With HSE06, we obtain for interstitial O near the SiO$_2$/Si(110) interface (4.8 Å from interface 1 in a-SiO$_2$, bonded to 2 Si for q = 0 and to 2 Si for q = -2) (remark: one site in one model; one charge is only metastable; the defect moves or rebonds away from this site; not converged with the cell's size; its depth differs with its charge; this method missed its lab check) a transition level above valence band of Si (-1/-2) of -0.71 eV, a transition level below conduction band of Si (-1/-2) of 1.84 eV, a transition level above valence band of amorphous SiO2 (-1/-2) of 2.88 eV and a transition level below conduction band of amorphous SiO2 (-1/-2) of 4.59 eV. With HISS, we obtain for N on Si's site near the interface of Si3N4 on Si(001) (4.3 Å into the Si from interface 1) (remark: one site in one model; a metastable level in HSE06; the same calculation in HSE06 missed its lab check) a transition level above valence band of Si (+1/0) of 1.33 eV and a transition level above valence band of Si (0/-1) of 1.19 eV. Calculations on a V_O–2F complex near the Si$_4$O$_5$N$_2$/Si(001) interface (at a depth of 0.6 Å in the Si from interface 2) with HSE06 (remark: one site in one model; a metastable level; a nearby site is lower; a lower state of another sort isn't counted; this method missed its lab check) yield a transition level above valence band of Si (+2/+1) of 0.03 eV. Calculations on interstitial H near the Si$_2$N$_2$O/Si(001) interface (8.4 Å deep in the Si from interface 1, bonds to 2 Si at charge +1 vs. 1 Si at charge -1) with HSE06 (remark: one site in one model; this method missed its lab check) yield a transition level above valence band of Si (+1/-1) of 0.84 eV, a transition level below conduction band of Si (+1/-1) of 0.29 eV, a transition level above valence band of amorphous Si2N2O (+1/-1) of 2.31 eV and a transition level below conduction band of amorphous Si2N2O (+1/-1) of 2.70 eV.